Calculated properties

| Compound | Symmetry | Theory | N(E) within ~0.4 eV of EF [states/eV per atom] |
|---|---|---|---|
| SrLiSn | P-6m2 | PBEsol | 0.283 |